Simulation summary

PBEsol ΔSCF on r2SCAN+rVV10 geometries gives a surface Ge atom (bonded to 4 Ge; 1.3 Å below the surface's top heavy atom; one of 8 alike) of H-covered Ge(100)-p(2×1) with all dimers doubly occupied (one H per dimer Ge) (remark: a 3p hole stands in for the 3d one) a core-level Ge 3d5/2 binding energy (from the vacuum level, calibrated to one measured line) of 33.70 eV and a core-level Ge 3d5/2 binding-energy shift (relative to the substrate's own line) of 0.00 eV.